Simulation summary

thermal Ru ALD on Ru(0001) using Ru(C₆H₆)(chd) followed by O₃, doses: 10 Pa for 2 s then 100 Pa for 10 s, with 5 s purges, chd: 1,3-cyclohexadiene by a mean-field microkinetic model on optB88-vdW//rev-vdW-DF2 (worse than guessing on published processes) (remark: this model missed its lab check; depends on steps whose barriers are unknown; the model has no sink for the precursor's carbon, so any that stays limits growth; no sign that the precursor is stable) => upper edge of the ALD window within the scanned range of 50 to 400 °C 400 °C
bixbyite indium sesquioxide in Ia3̄, No. 206, oxygen-gallium pair (Oᵢ–Ga_In), charge +2, on the In site with 6 O at 2.13 to 2.23 Å, atom: In with 6 O at 2.10 to 2.59 Å, 3.5 Å from the defect by r2SCAN ΔSCF (remark: such values missed their lab check, which had only other elements) => In 3d core-level shift relative to the same site in the perfect crystal 0.95 eV, In 3d core-level binding energy shift relative to the average over In sites in the perfect crystal 0.97 eV, initial-state component of the indium 3d XPS chemical shift, referenced to the same crystallographic site in the defect-free host 0.98 eV, ΔEB(In 3d) due to final-state effects (vs. the same site in the pristine host) -0.03 eV
complex of F with a Ge dangling bond (three Ge neighbors) in the vicinity of the Ge(001)/Al₂O₃ interface, in the germanium, 0.3 Å away from interface 1 with Al₂O₃, top (001) face by HISS (remark: one site in one model; includes a wider rearrangement of the stack; the site was built around H, so may be tight; a lower structure may be missing; the passivant also bonds to other atoms; not checked against measurements) => E_bind (isolated F atom reference, EF = E_VBM(Ge), > 0 if bound) 3.36 eV, E_bind (isolated F atom reference, EF = EV + Eg/2 of Ge, > 0 if bound) 3.83 eV, energy gained on binding a free fluorine atom when the Fermi level lies at the conduction band minimum of germanium 4.29 eV
HfF₄(100) slab, reaction Hf* + PMe3(g) → Hf(PMe3)* at a top Hf atom (originally bonded to 6 F), cell area 1.52 nm² by ωB97M-V//r2SCAN+rVV10 (remark: not checked against measurements) => reaction energy of the ligand's uptake -1.73 eV
surface reaction Al(CH₃)₃Cl* + NiCl* ⟶ Al(CH₃)₂Cl* + Ni(CH₃)Cl* on the Al/Ni-terminated NiAl(110) slab by rev-vdW-DF2 (remark: this method missed its lab check; the path may rise further; only an estimate, as no saddle converged) => Ea relative to separately adsorbed reactants 0.39 eV
dissociation of [Pt(OH)₃(H₂O)]⁻ into [Pt(OH)₄]²⁻ and H⁺ in water by r2SCAN-D4/SMD//B3LYP-D4 with 12 explicit outer waters (remark: the same calculation in ωB97M-V/SMD missed its lab check; the method's mean absolute error on like measurements is 2.6 log units) => pK_a at 25 °C 8.3
amorphous Si₃N₄, surface groups: 4.3 NH₂/nm² + 4.3 NH/nm², reaction [C5H7O2]* + MoO2Br2 → Br* + [C5H7O2]MoO2Br at a full inhibitor layer of acetylacetone (enol) (bound by Hacac + NH2* → C5H7O2* + NH3; 3.4 per nm²), supercell area of 1.16 nm² by r2SCAN+rVV10 (remark: not checked against measurements; its edge-sharing tetrahedra may be unusually reactive; one patch of a glass that a learned potential made; the slab has a lower form) => energy of the adsorbed products relative to the separated reactants -0.74 eV, overall energy change of reaction from isolated reactants to isolated products 0.13 eV
wurtzite gallium mononitride, gallium antisite on the nitrogen site (GaN), charge +3, spin 1/2, about Cs symmetry, nucleus: Ga with 2 N at 2.13 Å and 3 Ga at 2.38 to 2.39 Å, part of the defect and with the most spin by HSE (remark: this charge is never the stable one; the sign means little, as η is near 1) => ⁶⁹Ga nuclear quadrupole coupling eQV_zz/h 33.0 MHz, quadrupole asymmetry parameter 0.93
ordered In₀.₁₂₅Al₀.₈₇₅N in Cm, No. 8, bismuth atom occupying an indium lattice site (BiIn), ordered alloy by r2SCAN with HSE06 band edges (remark: spin-orbit coupling matters here, and is left out; the host's gap may be too narrow) => (2+/+) defect level above the top of the valence band 1.89 eV, (2+/+) defect level below the bottom of the conduction band 2.64 eV, (+/0) defect level above the top of the valence band 2.73 eV, (+/0) defect level below the bottom of the conduction band 1.81 eV
gallium zinc oxide (amorphous, 1 Ga per 5 Zn), 10 non-hydroxyl O atoms (those within 4 Å of the defect) at interstitial H (charge -1; as a hydroxyl; nearest metals Zn at 2.3 Å, Zn at 2.4 Å, Ga at 2.5 Å, Zn at 2.5 Å and Zn at 2.6 Å) by r²SCAN (remark: not checked against measurements; a learned potential made the glass; it may ionize in a larger cell; metals trap two of the electrons, and in HSE06 such forms are almost never as stable as charge +1; includes a lasting rearrangement of the glass; without the cell's charged background, about 0.2 eV higher per unit of positive charge) => average initial-state O 1s core-level binding energy shift relative to the same atoms in the defect-free structure -0.10 eV
gas-phase electron-impact dissociative ionization TaCl₄(O₂CH) + e⁻ → Cl⁺ + TaCl₃(O₂CH) + 2e⁻ by PBE0-D3(BJ)//ωB97X-D3(BJ) (remark: not checked against measurements) => 0 K thermochemical limit for the reaction 16.80 eV
adsorbed CHCHNH on Si-terminated NiSi₂(111) by r2SCAN+rVV10//rev-vdW-DF2 (remark: the same calculation in rev-vdW-DF2 missed its lab check) => reaction energy to form it from the gases CH₄, NH₃ and H₂ 2.19 eV
surface reaction TiNCl₂(ads) + H(ads) → TiNCl(ads) + HCl(ads) on N/Ti-terminated TiN(100) by harmonic transition-state theory on rev-vdW-DF2 (remark: this method missed its lab check on barriers; freeing the products takes more than this barrier; only an estimate, as no saddle converged; a reactant or product has no intact minimum) => log10(kf/s⁻¹) at 200 °C, per site at unit coverages -11.5, log10(kf/s⁻¹) at 300 °C, per site at unit coverages -6.9, log10(kf/s⁻¹) at 400 °C, per site at unit coverages -3.7
B-Nb2O5 in C2/c, Mo on Nb's site by HSE => PL band width W(300 K) for hole capture by the 0 state 0.74 eV
amorphous In-Ga-Zn oxide (In:Ga:Zn = 2:2:1), In atom (bonded to 5 O; 2.84 Å from the defect) at interstitial H (charge -1; as H on metal; nearest metals Zn at 1.6 Å, In at 2.1 Å, Ga at 2.7 Å, In at 2.8 Å and In at 3.3 Å) by r²SCAN (remark: such values missed their lab check, which had only other elements; a learned potential made the glass; usually not the lowest form at this charge; includes a lasting rearrangement of the glass) => ¹¹⁵In NMR quadrupolar coupling parameter C_Q -227 MHz, η (EFG) 0.68
amorphous InGaZnO₄ with an amorphous Al₂O₃ overlayer, Al atom (bonded to 1 F at 1.73 Å and 3 O at 1.74 to 1.75 Å; bonded to the added F; 3.7 Å into the amorphous Al2O3 from the interface) at an O vacancy with added F (charge +1; 2.3 Å into the amorphous Al2O3 from the interface) in a stack by r2SCAN ΔSCF on HSE06 geometries (remark: atoms' shifts narrowly missed their lab check; one small model of the interface; the frozen core made Al's shifts 12% off in test molecules) => change in the same atom's Al 2p binding energy on introducing the defect 0.69 eV
single interstitial Li atom in a-Ta₅₀Si₂₀N₃₀, largest interstitial voids as initial sites, relaxed, arithmetic mean over sites by RPBE on r2SCAN geometries (remark: not checked against measurements; a learned potential made the glass) => solution energy relative to bulk Li 0.03 eV
corundum (aluminium oxide), diffusion of interstitial bromine, path: the lowest for long-range travel, charge -1 by GGA-PBEsol (remark: not checked against measurements) => lowest principal value of the migration dipole tensor, P_saddle − ⟨P_ground⟩ with the ground state averaged over its orientations (positive when it dilates the lattice) -7.5 eV, middle eigenvalue of ΔP = P_saddle − ⟨P_ground state⟩, with ⟨ ⟩ the average over orientations (positive for lattice expansion) -3.7 eV, largest eigenvalue of ΔPij = Pij(saddle) − ⟨Pij(ground state)⟩ averaged over orientations (positive for lattice expansion) 3.3 eV
gas-phase ion-pair formation e⁻ + BH2Et → BHEt⁺ + H⁻ + e⁻ by r2SCAN-D4//ωB97X-D3(BJ) (remark: not checked against measurements) => 0 K thermochemical limit for the reaction 10.53 eV
zirconium oxide in P4₂/nmc, No. 137, chlorine atom occupying an oxygen lattice site (ClO) by r2SCAN with HSE06 band edges (remark: the host's gap may be too narrow; the carriers probably lie mostly on the host's atoms; this method missed its lab check) => (+/-) defect level above the top of the valence band 5.14 eV, (+/-) defect level below the bottom of the conduction band 0.57 eV
Al/Ta co-substituted rutile TiO₂ (1 Al and 1 Ta per 16 f.u., each replacing one Ti), lowest arrangement found, stress-free, space group Fmmm, the ideal rutile cell's axes a ≤ b by r2SCAN+rVV10 (remark: this method missed its lab check; undoped rutile TiO2 comes out much too soft) => soft-mode frequency along the a axis 77 cm⁻¹, frequency of the soft mode polarized along b 77 cm⁻¹, soft-mode frequency along the c axis 76 cm⁻¹, soft-mode share of the a-axis lattice permittivity 0.27, relative contribution of the soft mode to the lattice dielectric constant along b 0.27, soft-mode fraction of the ionic dielectric constant along c 0.19
InGaZnO₄ in a low-density amorphous state at 5.24 g/cm³, O vacancy (charge +1; the missing O was bonded to 1 In, 1 Ga and 1 Zn; nearest metals In at 2.3 Å, Zn at 2.6 Å, Zn at 2.8 Å, Ga at 2.9 Å and In at 3.1 Å) by LAK on r2SCAN geometries (remark: not checked against measurements; a learned potential made the glass; it may ionize in a larger cell; this form is never the stable one in HSE06) => root-mean-square width of the entire electron spin resonance spectrum arising from indium, gallium and hydrogen hyperfine interactions 537.4 mT, rms EPR linewidth ΔB_rms (whole pattern, In, Ga and H hyperfine structure, top-contributing nucleus left out) 20.2 mT, participation ratio P of the spin distribution (~170-atom cell, whole cell = 1) 0.035
Si adatom defect in free-standing monolayer h-BN by HSE (remark: the conduction band edge is a weakly bound state; such values missed their lab check) => (2+/+) defect level below the bottom of the conduction band 6.75 eV, (+/0) defect level below the bottom of the conduction band 4.37 eV, (0/-) defect level below the bottom of the conduction band 0.88 eV
unimolecular gas-phase decomposition of SiH(SiH₃)₂ to SiH₃SiH + SiH₃ by CCSD(T)//ωB97X-D3(BJ) (remark: not checked against measurements) => BDE at 0 K 2.54 eV
the gas-phase ion-pair formation e⁻ + YO(OH) → YO⁺ + OH⁻ + e⁻ by CCSD(T)//ωB97X-D3(BJ) (remark: not checked against measurements) => 0 K thermochemical limit for the reaction 8.89 eV
TiAl in P4/mmm, N migration by the interstitial mechanism, at the highest saddle for diffusion in three dimensions, N next to 2 Al and 2 Ti by r²SCAN (remark: run without spin, though r2SCAN would give the crystal moments) => nearest N–Al separation 1.82 Å, nearest N–Ti separation 1.88 Å, N offset from the nearest ideal Al position 1.56 Å, jump length of N 2.47 Å
CH₂CC* → CH₂* + C2* on the Si-terminated C49-TiSi₂(021) surface (a < c < b) by rev-vdW-DF2 (remark: not checked against measurements) => reaction energy with each species adsorbed separately 0.29 eV
zinc-blende indium monophosphide in F4̄3m, No. 216, oxygen atom occupying a phosphorus lattice site (OP), dopant-favourable growth limit, (Δμ_O, Δμ_P) = (-3.3, -0.71) eV with respect to the elements by r2SCAN+rVV10 with HSE06 band edges (remark: not checked against measurements) => formation energy in the +1 charge state with the Fermi level at the valence band maximum 1.04 eV, formation energy in the -1 charge state with the Fermi level at the valence band maximum 3.19 eV, formation energy in the -2 charge state with the Fermi level at the valence band maximum 5.54 eV, formation energy with the Fermi level at midgap 1.75 eV
Rh_6 on low-temperature (α) cristobalite SiO₂(101), 4.9 F·nm⁻², lowest total energy among the structures sampled, no cluster-surface reaction by r2SCAN+rVV10 (remark: this method missed its lab check; rests on an intact structure that is metastable against reacting with the surface) => ΔE of fission into supported clusters of size 4 and 2 4.88 eV, ΔE of fission into supported clusters of size 3 and 3 5.34 eV
zinc-blende gallium(III) antimonide in F4̄3m, No. 216, germanium atom occupying a gallium lattice site (GeGa), +1 charge state, 1 × 10²⁰ defects per cm³, excluding phonon scattering by free carriers by HSE06 (partly with r2SCAN force constants) + T-matrix and Boltzmann transport (remark: the same calculation in r2SCAN missed its lab check on dopants that give free carriers; the change in the bonds probably reaches beyond the atoms calculated) => lattice thermal conductivity at 300 K with defect scattering from the mass difference only 40.8 W/m-K
Cu cluster with 6 atoms on Ti(0001), lowest total energy among the structures sampled, no cluster-surface reaction by r2SCAN+rVV10 (remark: this method missed its lab check; the slab's magnetism may be an artefact) => Eb/n relative to isolated adatoms (positive = attractive) 0.41 eV, energy per atom relative to the bulk metal 0.12 eV, Eb = (E_slab + n E_atom − E_cluster/slab)/n 4.02 eV, ΔE of fission into supported clusters of size 4 and 2 0.62 eV, ΔE of fission into supported clusters of size 3 and 3 0.75 eV
the aqueous cleavage of the Si-O bond of Si(OSiH3)(OH)2-OSiH3 (a cluster model of SiO2) by water (helped by H3PO4), 3 further explicit waters, etchant at 1 mol/L, associative path by PBE0-D3(BJ)/SMD//B3LYP-D4 (remark: this method missed its lab check) => Gibbs energy of activation at 25 °C taken as the largest increase from the reactants or any preceding minimum 80.7 kJ mol⁻¹, log₁₀(k_TST/s⁻¹) per bond (25 °C, [etchant] = 1 M) -1.3